Crystal & Space group & Case & Theory & Average screening contribution to the Cu 2p3/2 shift [eV] \\
\hline
Cu₇Mn₁₁O₂₄ & P1, #1 & element: Cu & DFT-r2SCAN & -0.37 \\